With HSE06, we obtain for the (101) surface of WNi3Zn2 (P4/mmm, No. 123) (5.1 Å thick film) a density of states within about 0.2 eV of the Fermi level of 0.538 states/eV per atom. Calculations on a Sb atom occupying a Sn lattice site (SbSn) (3-fold site) in Sn2Ge2STe3 (R3m, No. 160) (1 out of 8) with r2SCAN yield a lattice constant a of 4.256 Å, a lattice constant c of 43.83 Å, a mean distance from the doped site to its 3 nearest neighbours of 2.592 Å and a change in volume per atom of -0.232 %. Calculations on neutral Rh on the Ga site (RhGa) in Rh3PtGa2 (P2/m, No. 10) (24-atom simulation cell, with respect to the elemental phases) with PBEsol yield a formation energy of 1.9 eV. With OFR2, we obtain for Co2Hf3Si4 (C2/m, No. 12) a density of states within about 0.4 eV of the Fermi level of 0.554 states/eV per atom. Calculations on the (100) surface of Na2Fe2OSe2 (I4/mmm) (8.0 Å film) with HSE12s yield an ionization energy of 4.0 eV. With N12, we obtain for Fr3Cu3Sb2 (R-3m, No. 166) a hole mass (harmonic mean over directions) of 0.674 m_e, a shear modulus (Hill average) of 5.97 GPa, a Young's modulus (Hill average) of 15.87 GPa, an elastic constant C11 of 24.92 GPa, an elastic constant C12 of 7.80 GPa and an elastic constant C13 of 10.79 GPa. Calculations on a neutral Hf vacancy (VHf) (12-fold site) in Hf2Zr2O (P4/mmm, No. 123) (supercell of 40 atoms) with BEEF-vdW yield a density of states within about 0.4 eV of the Fermi level of 0.858 states/eV per atom. With LDA, we obtain for the (11-20) surface of Sc2Te3 (R-3) (10.6 Å film) a calculated band gap of 0.5 eV.